crystal  case  functional  remark  ΔE_onset (O K-edge XAS, relative to the same atom without the defect) [eV]  O K-edge NEXAFS centroid shift referenced to the same atom without the defect [eV]
amorphous InGaZnO4 of low density (5.24 g/cm³)  O atom (neighbours Ga at 1.86 Å (which has 3 O), In at 2.12 Å (5 O), In at 2.19 Å (5 O); 3.13 Å from the defect) at an O vacancy (charge 0; the missing O was bonded to 1 In, 1 Ga and 2 Zn; nearest metals Ga at 1.5 Å, In at 1.9 Å, Zn at 2.4 Å, Zn at 2.5 Å and Zn at 3.6 Å)  LAK with a full core hole on r2SCAN geometries  such values missed their lab check; a learned potential made the glass  -0.58  -0.08
amorphous Ga-Zn oxide (Ga:Zn = 5:1)  O atom (of a hydroxyl; neighbours Ga at 1.91 Å (which has 5 O), Ga at 1.91 Å (6 O); H at 0.971 Å; 0.97 Å from the defect) at interstitial H (charge +1; as a hydroxyl; nearest metals Ga at 2.3 Å, Ga at 2.4 Å, Ga at 2.7 Å, Ga at 2.9 Å and Ga at 3.1 Å)  LAK with a full core hole on r2SCAN geometries  such values missed their lab check; a learned potential made the glass  2.71  1.04
amorphous In-Ga-Zn oxide (In:Ga:Zn = 3:1:1)  O atom (neighbours Ga at 1.84 Å (which has 4 O), Zn at 2.04 Å (5 O), Zn at 2.17 Å (4 O), In at 2.22 Å (4 O); 2.71 Å from the defect) at an O vacancy (charge 0; the missing O was bonded to 2 In and 2 Zn; nearest metals In at 1.6 Å, In at 1.8 Å, Zn at 2.3 Å, Zn at 2.5 Å and Zn at 3.2 Å)  r2SCAN with a full core hole  such values missed their lab check; a learned potential made the glass; includes a lasting rearrangement of the glass  -0.29  -0.19
amorphous indium gallium zinc oxide with an atomic ratio of In:Ga:Zn = 1:1:2  O atom (neighbours Ga at 1.83 Å (which has 4 O), Ga at 1.85 Å (4 O), Zn at 2.14 Å (4 O); 3.19 Å from the defect) at an O vacancy (charge 0; the missing O was bonded to 1 In and 2 Zn; nearest metals Zn at 1.9 Å, Zn at 2.0 Å, Ga at 2.7 Å, In at 2.7 Å and Zn at 3.5 Å)  r2SCAN with half a core hole  such values missed their lab check; a learned potential made the glass  0.39  0.22